Simulation summary

When CoNi2Pd (space group I-4m2) is calculated with HSE06, the theoretical electronic band gap is 0.00 eV.

We ran HISS on the (010) facet of ordered Cd0.5Hg0.5Se (space group Cm) (4.3 Å thick film) and found that its theoretical electronic band gap is 2.55 eV.

When the (010) facet of CuLa8Sn2 (space group P-1) (19.3 Å thick film) is calculated with HSE06, the theoretical electronic band gap is 0.00 eV.

When the (001) facet of β-Cu4Ti (6.4 Å thick film) is calculated with HSE06, the theoretical electronic band gap is 0.00 eV.